tetragonal Y2CuAgC (P4/mmm, #123); optB88-vdW; volume 19.1 Å³/atom
RbNiAsF6 (P3); r2SCAN+rVV10; magnetic moment 0.22 Bohr magnetons per atom
tetragonal HfTaNbC3 (P4mm, #99); PBEsol; bulk modulus 302 GPa
hexagonal SrMgAl4 (P6/mmm, #191), +2% uniaxial strain along [11-20]; vdW-DF-cx; DOS near E_F (about ±0.2 eV) 0.494 states/eV per atom
Mg2SeTe (P3m1), +2.25% shear strain between [0001] and [1-100]; PET-MAD-S 1.6 (machine-learned potential); strain energy 0.516 meV atom⁻¹; shear stress τ 0.255 GPa
tetragonal TaAu (P4/nmm, #129), +1.2% uniaxial strain along [100]; HSE06; DOS near E_F (about ±0.2 eV) 0.604 states/eV per atom; Fermi velocity averaged over the Fermi surface 5.414 10⁵ m/s; strain energy 2.097 meV atom⁻¹; uniaxial stress σ (positive in tension) 2.197 GPa
monoclinic Cs2WO2S2 (C2/c, #15), -1.5% biaxial strain in the (001) plane; PBEsol; strain energy 1.132 meV atom⁻¹; half-trace of the in-plane stress tensor (compression negative) -0.436 GPa
rhombohedral Y2ScAlS6 (R3, #146); MACE-MPA-0+D3(BJ) (machine-learned potential); volume 21.1 Å³/atom
ScPtSn (F-43m); PET-MAD-S 1.6 (machine-learned potential); formation energy per atom -1.11 eV atom⁻¹
La2Ag3AuSi4 (C222); PET-OMat-S (machine-learned potential); arithmetic mean of the Voigt and Reuss shear moduli 51.88 GPa; Hill-averaged Young's modulus 131.9 GPa; ω_max(Γ) of the simulation cell 409.9 1/cm; energy relative to the composition-weighted average of LaAg2Si2 and LaAu2Si2 in their I4/mmm forms -5.966 meV atom⁻¹; Poisson's ratio (Hill) 0.271; polycrystalline P-wave velocity 4.653 km s⁻¹
CaScRh2 (P4/mmm); r2SCAN+SOC (remark: doubtful: it includes the strain energy of another functional's geometry); formation energy per atom -0.72 eV atom⁻¹
tetragonal HfNb2Ru3 (P4/mmm, #123); PET-OMat-S (machine-learned potential) (remark: without LO-TO splitting); maximum zone-center phonon frequency (no LO-TO splitting) 205 1/cm